DFT results

The (031) surface plane of orthorhombic La₃ZnO (space group No. 74) was studied in DFT-r2SCAN (remark: perhaps lowered by a distortion), where its surface energy per unit area equals 0.91 J m⁻². Within DFT-r2SCAN, the (170) surface plane of orthorhombic LaPdIn₂ (space group No. 63) is found to have a surface energy per unit area of 0.90 J m⁻². Within DFT-r2SCAN, the (001) surface of La8Ir24Ga15Bi (space group Cmm2) is found to have a surface energy per unit area of 1.62 J m⁻². The (010) surface of AgZn2BO4 (space group Pmn21) was studied in r2SCAN+rVV10, where its surface energy per unit area equals 0.80 J m⁻². The (303̄1) surface plane of hexagonal MoP (molybdenum monophosphide) (space group No. 187) was studied in r2SCAN+rVV10, where its surface energy per unit area equals 2.60 J m⁻². The (010) surface plane of orthorhombic La₃Pd₃Al (space group No. 63) was studied in DFT-r2SCAN, where its surface energy per unit area equals 1.00 J m⁻². The (202̄1) surface plane of hexagonal Ti₂Si (space group No. 189) was studied in DFT-r2SCAN, where its surface energy per unit area equals 2.29 J m⁻². The (110) surface of Hf3TaRu4 (space group P4/mmm) was studied in DFT-r2SCAN, where its surface energy per unit area equals 2.31 J m⁻².